Computed values

[r2SCAN+U] triclinic LiCoPO5H (P-1), (01-2) facet, non-spin-polarized: surface energy = 1.11 J/m2
[r2SCANh] pyrochlore Nb2Hg2O7: net magnetic moment = 0.00 μB/atom
[r2SCAN+U+rVV10] MnFeCl4 (R-3m): shear modulus = 7 GPa, Young's modulus = 20 GPa
[DFT (PBEsol)] monoclinic Zr2Sc3N4 (C2/m): phonon-limited resistivity at 300 K = 35.3 μΩ cm